crystal	symmetry	case	functional	remark	surface energy [J/m2]
CuInSnS₄ thiospinel	#74	(211) surface plane	r2SCAN+rVV10	-	0.66
Tb₄Rh₇As₆	#229	(211) surface plane	r2SCAN	-	1.41
Zr2FeNiSb2	R3m	(0001) surface, no spin	r2SCAN	may be polar	1.84
Sc₄V₂O₉	#165	(112̄0) surface plane	r2SCAN	-	1.47
BiZr₄Te₃	#187	(202̄1) surface plane	r2SCAN	-	0.88
Rh (rhodium)	-	(111) surface plane	r2SCAN	-	2.27
Cs2PbBi2	C2/m	(112) surface	r2SCAN+rVV10	perhaps lowered by a distortion	0.32
Sr₂Cu₆As₅	#139	(107) surface plane	r2SCAN	-	0.46
Sr2CaWO6	P21/c	(100) surface	r2SCAN	-	1.20
Zn₂VO₄	#91	(110) surface plane	r2SCAN	-	0.99
BaThO3	Pm-3m	(110) surface	r2SCAN	may be polar	2.27
TlBiSe2	R-3m	(10-17) surface	r2SCAN	-	0.25